wurtzite GaN [P63mc], Fe on Ga's site next to interstitial Be, charge 0, Cs symmetry / PBEsol at r2SCAN's lattice / ⟨d(Be–N)⟩ over 2 N neighbors of the defect Be 1.637 Å